Calculated properties

When C-type aluminum metaphosphate is calculated with r2SCAN+rVV10, the heat of formation is -2.59 eV atom⁻¹.